{"formula": "MoCoIrGe", "sg": "F-43m", "xc": "PET-OMat-S (machine-learned potential)", "bulk modulus [GPa]": 239}
{"formula": "PdSiSe", "sg": "Pca2_1", "case": "using the PdSiS cell parameters", "xc": "r²SCAN", "bulk modulus [GPa]": 175}
{"formula": "Pd2Bi", "sg": "Cmc21", "case": "on the lattice of Pd2Sb", "xc": "GGA-PBEsol", "bulk modulus [GPa]": 188}
{"formula": "Ba6NiAu", "sg": "P-31c", "xc": "PET-OMat-S (machine-learned potential)", "bulk modulus [GPa]": 11}
{"formula": "Ca2AsH", "sg": "P4/nmm", "case": "on the lattice of Ca2SbH", "xc": "r²SCAN", "bulk modulus [GPa]": 28}
{"formula": "CoRuAl", "sg": "I4mm", "xc": "GGA-PBEsol", "bulk modulus [GPa]": 214}
{"formula": "TiNi6Ge", "sg": "P4/mmm", "xc": "GGA-PBEsol", "bulk modulus [GPa]": 217}
{"formula": "TiV2N", "sg": "P4/nmm", "case": "using the ZrV2N cell parameters", "xc": "GGA-PBEsol", "bulk modulus [GPa]": 135}
{"formula": "La3CuSnS7", "sg": "P63", "xc": "SevenNet-0 (machine-learned potential)", "bulk modulus [GPa]": 48}
{"formula": "Ni3AuIn5Sn3", "sg": "Cm", "xc": "SevenNet-0 (machine-learned potential)", "bulk modulus [GPa]": 75}
{"formula": "Ba2HgSe2F2", "sg": "P-4m2", "xc": "GGA-PBEsol", "bulk modulus [GPa]": 50}
{"formula": "SrScS2", "sg": "R-3m", "xc": "PET-OMAD-S (machine-learned potential)", "bulk modulus [GPa]": 77}